{"compound": "cubic N₁₂P₆SeZn₄", "space_group": "#217", "method": "r²SCAN", "bulk elastic modulus [GPa]": 166}
{"compound": "tetragonal MnRh₅Zn₄", "space_group": "#123", "method": "r²SCAN", "Fermi-level DOS projected onto Mn 3d orbitals (per eV per Mn atom)": 0.47, "Fermi-level DOS projected onto Rh 4d orbitals (per eV per Rh atom)": 0.76, "Fermi-level DOS projected onto Zn 3d orbitals (per eV per Zn atom)": 0.023}
{"compound": "monoclinic NpS₆Tl₃U₂", "space_group": "#12", "method": "r²SCAN+rVV10", "calculated minimum direct energy gap [eV]": 0.21, "calculated band gap with SOC [eV]": 0.00}
{"compound": "La3Ru", "space_group": "Cmcm", "system": "99Ru Mössbauer spectrum", "method": "r²SCAN", "chemical isomer shift of Ru relative to ruthenium metal [mm/s]": 0.17, "Ru quadrupole coupling constant [mm/s]": -0.78, "Ru-site Vzz [×10²¹ V/m²]": -10.1, "ηQ(Ru)": 0.14}
{"compound": "tetragonal ordered Mg₀.₅Hg₀.₅Se", "space_group": "#115", "method": "r²SCAN+rVV10", "m* of holes parallel to the (001) plane [mₑ]": 0.77, "effective hole mass along the crystallographic c axis [mₑ]": 1.1}
{"compound": "monoclinic At₂MnO", "space_group": "#12", "method": "r²SCAN+U+rVV10", "Mn-site Vzz [×10²¹ V/m²]": -14.4, "ηQ(Mn)": 0.16, "magnitude of the Mn quadrupole coupling constant [MHz]": 115, "highest ν_NQR(Mn) [MHz]": 34.4, "O-site Vzz [×10²¹ V/m²]": -7.15, "ηQ(O)": 0.36}
{"compound": "rhombohedral Ta₄V₉", "space_group": "#166", "method": "r²SCAN", "average Bader volume per Ta atom [Å3]": 18.6, "average Bader volume per V atom [Å3]": 13.3}
{"compound": "YVCo2Sb2", "space_group": "Pmn21", "method": "r²SCAN", "electron effective mass along [100] [mₑ]": 1.6, "electron effective mass along c [mₑ]": 1.7, "effective mass of electrons along the crystallographic b axis [mₑ]": 10}
{"compound": "tetragonal Al₃CuSr", "space_group": "#107", "method": "r²SCAN", "real permittivity ε′ at 633 nm": -1.9, "dielectric loss factor ε″ at 633 nm wavelength": 22}
{"compound": "orthorhombic Ni₅ScZn₇", "space_group": "#44", "method": "r²SCAN", "real permittivity ε′ at 633 nm": -6.8, "dielectric loss factor ε″ at 633 nm wavelength": 19}
{"compound": "monoclinic BrH₂O₆RbSe₂Zn", "space_group": "#13", "method": "r²SCAN", "C11 [GPa]": 47.1, "C12 [GPa]": 15.5, "C13 [GPa]": 19.5, "C22 [GPa]": 27.8, "C23 [GPa]": 17.7, "C33 [GPa]": 85.4}
{"compound": "Ba2Ag7In", "space_group": "P-4m2", "method": "r²SCAN", "real permittivity ε′ at 633 nm": -12, "dielectric loss factor ε″ at 633 nm wavelength": 13}
{"compound": "Pt7SnGe2", "space_group": "I4/mmm", "method": "r²SCAN", "Fermi-level DOS projected onto Pt 5d orbitals (per eV per Pt atom)": 0.27, "Fermi-level DOS projected onto Sn 5s orbitals (per eV per Sn atom)": 0.10, "Fermi-level DOS projected onto Sn 5p orbitals (per eV per Sn atom)": 0.20, "Fermi-level DOS projected onto Ge 4s orbitals (per eV per Ge atom)": 0.062, "Fermi-level DOS projected onto Ge 4p orbitals (per eV per Ge atom)": 0.24}
{"compound": "tetragonal Ga₂LaPt₂", "space_group": "#129", "method": "r²SCAN", "4s orbital population per Ga atom (occupied states)": 1.2, "mean energy of the filled gallium 4s states measured from the Fermi level [eV]": -6.80, "4p orbital population per Ga atom (occupied states)": 2.1, "mean energy of the filled gallium 4p states measured from the Fermi level [eV]": -3.25}
{"compound": "tetragonal CuPt₆Rh", "space_group": "#123", "method": "r²SCAN", "C11 [GPa]": 339, "C12 [GPa]": 209, "C13 [GPa]": 210, "C33 [GPa]": 337, "C44 [GPa]": 106, "C66 [GPa]": 102}
{"compound": "trigonal AcBeGeH", "space_group": "#156", "method": "r²SCAN", "Be–H nearest-neighbor distance [Å]": 1.50, "Be–Ge nearest-neighbor distance [Å]": 2.44, "Ac–H nearest-neighbor distance [Å]": 2.49}
{"compound": "orthorhombic Cu₃Y", "space_group": "#59", "method": "r²SCAN", "nearest-neighbour spacing d(Cu–Cu) [Å]": 2.48, "Y–Cu nearest-neighbor distance [Å]": 2.95}
{"compound": "rhombohedral Ca₂CuNi₃", "space_group": "#166", "method": "r²SCAN", "plasma frequency [eV]": 3.61, "√⟨v_F²⟩ [×10⁵ m/s]": 3.28, "bulk resistivity × electron mean free path [×10⁻¹⁶ Ω m²]": 13.3, "minimum plasma energy ħω_p [eV]": 3.50, "largest principal plasma frequency [eV]": 3.82, "figure of merit ρλ along the optimal transport axis [×10⁻¹⁶ Ω m²]": 12.4}
{"compound": "trigonal Ir₂Mg₆Pd", "space_group": "#164", "system": "193Ir Mössbauer spectrum", "method": "r²SCAN", "chemical isomer shift of Ir relative to iridium metal [mm/s]": 0.42}
{"compound": "orthorhombic Co₂S₃", "space_group": "#60", "method": "r²SCAN", "3d orbital population per Co atom (occupied states)": 7.7, "cobalt 3d band centre (filled states only, valence band top at zero) [eV]": -2.42, "3p orbital population per S atom (occupied states)": 4.5, "sulfur 3p band centre (filled states only, valence band top at zero) [eV]": -4.64}
{"compound": "rhombohedral Cl₂Pu₂Se", "space_group": "#166", "method": "r²SCAN+rVV10", "enthalpy of formation [eV atom⁻¹]": -2.10}
{"compound": "TiVPd", "space_group": "P4/nmm", "method": "r²SCAN", "remark": "With all its spins parallel, the crystal lies 14 meV per spin above this order in r2SCAN, which is far less than in the model. So its spins don't follow the model, and none of these values can be relied on", "Weiss temperature θW [K]": -320}
{"compound": "orthorhombic Ag₂F₇FeNi", "space_group": "#74", "method": "r²SCAN+U", "hull distance [meV atom⁻¹]": 9, "crystal density [g/cm³]": 5.30}
{"compound": "manganostibite (AsMn₇O₁₂Sb)", "method": "HSE", "maximum absolute local magnetic moment on Mn (atomic-sphere integration) [μB]": 4.23}